DFT results

Sc-Ru-Ir-Al compound Sc3RuIr2Al3 (P-62m), -3.6% uniaxial strain along [0001], other dimensions held by vdW-DF3-opt1 => mean density of states in a window of roughly ±0.2 eV centred on EF 0.766 states/eV per atom, strain energy 12.32 meV/atom, longitudinal stress in uniaxial tension (+) or compression (−) -6.944 GPa
Ge2As2Te5 (P-3m1), +1.5% uniaxial strain along [0001], other dimensions held by HSE06 => calculated Eg (direct) 0.663 eV